First-principles data

formula, symmetry, case, method, computed band-gap energy [eV], lab value
ordered Sn0.125Si0.875, Pm, under biaxial strain of -0.75% in the (100) plane, HSE03, 0.3, -
ordered Ge0.875Si0.125, Cmm2, under biaxial strain of +2% in the (001) plane, HSE03, 0.3, -
Zr2CN, R-3m, under biaxial strain of +0.5% in the (0001) plane, LAK, 0.0, -
Mg5HgS6, P3m1, -, PBE0@PBE, 3.1, -
ZnPbSSe, P3m1, -3% uniaxial strain parallel to [0001], HSE06@PBE, 0.6, -
CsTlF3, Fm-3m, "+2% biaxial strain in the (001) plane, other dimensions held", RPBE, 2.0, -
InCuPd, P3m1, -, DFT-PBE, 0.0, -
MgO (magnesia), -, -, r2SCAN+rVV10, 5.3, band gap = 7.8 eV (direct)